Formula & Space group & System & Theory & Remark & Result \\
\hline
LiCuCdGeS4 & I-4 & - & r2SCAN meta-GGA & - & volume 21 Å³ per atom \\
Er2Pt9Ga3 & C2/c & (11-2) surface & r2SCAN meta-GGA & - & surface energy 1.7 J/m² \\
Cs2Zr9C6Bi2Te2 & R-3 & - & r2SCAN meta-GGA & - & shear modulus 27 GPa; Young's modulus 68 GPa \\
Ta2CaSr3O9(10-1) slab & P21/c & - & r2SCAN meta-GGA & - & surface energy 1.1 J/m² \\
Al7Ru2Ni6Si2 & P-31m & - & r2SCAN meta-GGA & - & density 6.33 g/cm³; energy above competing phases 55 meV/atom; cohesive energy 5.04 eV/atom; states at Fermi level 0.48 per eV per atom \\
Re2Pa2BaN8 & Pmma & - & r²SCAN+rVV10 & - & formation energy -1.1 eV per atom \\
TiGeO4 & P2/c & - & r²SCANh & - & volume 10 Å³ per atom \\
V12Ag11O36 & C2 & - & r2SCAN meta-GGA & the magnetic order is undecided & largest atomic moment 0.10 μB; size of the spin polarisation at Fermi level 73 %; lead of parallel spins over the best other order 2 meV per magnetic atom \\